Computed values

r2SCAN+rVV10 run on isolated Pt adatom on Au(111) finished: nearest-neighbour distance to Au at the preferred adsorption site = 2.58 angstrom, perpendicular height over the clean surface's highest atom, in the most favorable site = 1.79 angstrom, Bader charge q in the most favorable site = -0.15 e, unsigned Hirshfeld spin moment of the adatom in its ground-state adsorption site = 0.00 μB, hcp−fcc hollow-site energy difference = 0.128 eV